DFT results

Cu(CH<sub>3</sub>)* → Cu* + CH<sub>3</sub>* on the Cu(111) surface; r2SCAN+rVV10//rev-vdW-DF2 (remark: this method puts whole depositions too far uphill); reaction energy at infinite separation of the adsorbed species: 0.06 eV
the reaction MoOCl2* → MoCl2* + O* on Mo/Si-terminated tetragonal MoSi2(110); r2SCAN+rVV10//rev-vdW-DF2 (remark: this method puts whole depositions too far uphill); reaction energy at infinite separation of the adsorbed species: -0.02 eV
uncovered Ru(0001) surface, reaction WF5* → WF4* + F* (further dissociation; following WF6 → WF5* + F*; the grafted W is bonded to three Ru of the surface), slab model with a 1.01 nm² lateral cell; rev-vdW-DF2//r2SCAN+rVV10 (remark: not checked against measurements); reaction energy (ΔE<sub>rxn</sub>): -0.23 eV
SiHBr* dissociation into SiH* and Br* on the Si-terminated C49-TiSi<sub>2</sub>(021) surface (a < c < b); optB88-vdW//rev-vdW-DF2 (remark: not checked against measurements); reaction energy at infinite separation of the adsorbed species: -0.62 eV
dissociation of surface-bound cyclo[C(CH<sub>2</sub>CH<sub>3</sub>)(SiI<sub>3</sub>)CHCHCHCH] into cyclo[C(CH<sub>2</sub>CH<sub>3</sub>)(SiI<sub>2</sub>)CHCHCHCH]* and I* on CoSi<sub>2</sub>(111) terminated by Si; rev-vdW-DF2 (remark: not checked against measurements); reaction energy at infinite separation of the adsorbed species: -1.49 eV
surface dissociation step NH<sub>3</sub>* + * → NH<sub>2</sub>* + H* on Al/Ni-terminated NiAl(110); r2SCAN+rVV10//rev-vdW-DF2 (remark: not checked against measurements); reaction energy at infinite separation of the adsorbed species: 0.07 eV
(0001) surface of rhenium carrying 1.0 Br per nm² on the terrace, etch step *ReBr + *Br → ReBr2(g) (the Re is an adatom, and takes Br from the terrace), periodic surface cell, 1.05 nm² in area; r2SCAN+rVV10 (remark: not checked against measurements); reaction energy to the adsorbed products, before desorption: 0.26 eV
glassy LaAlO<sub>3</sub>, reaction La-O + HF → La-F + H-O of one molecule with one La-O bond, for cleavage of one 2.22 Å bond chosen for its low final-state energy, with attack on La bound to 6 O and the leaving O bridging 3 La at 118° and 127° to the cleaved bond; r2SCAN on r2SCAN+rVV10 geometries (remark: the same calculation in r2SCAN+rVV10 missed its lab check on reaction energies; a learned potential made the glass; other bonds change too; the search is unsure in glasses with a metal; the molecule falls apart with no barrier; the attacked bond doesn't fully break); net reaction energy E<sub>rxn</sub> (reference: molecule in vacuum and empty glass matrix, negative values favorable): -2.44 eV